| compound | space group | theory | remark | energy of mixing from CdScAsS and CdScAsSe in the R3m structure [meV/atom] |
|---|---|---|---|---|
| Cd$_{3}$Sc$_{3}$As$_{3}$Se$_{2}$S | Cm | r²SCAN+D3(BJ) | doubtful: it includes the strain energy of another functional's geometry | -0.159 |